First-principles data

RbNaMnH6 [F-43m] by rSCAN (remark: doubtful: it includes the strain energy of another functional's geometry) → formation energy -0.16 eV per atom
ZrVSi2O7 [C2], spins alternating (110) planes by mBEEF → net magnetic moment 0.00 μB per atom
Ta2Co7 [C2/m] by r2SCAN (remark: doubtful) → density of states within about 0.2 eV of the Fermi level 0.950 states/eV per atom
CaSnTeO6 [P312], ε_[1-100] = +2%, uniaxial by PBEsol → calculated smallest direct gap 2.850 eV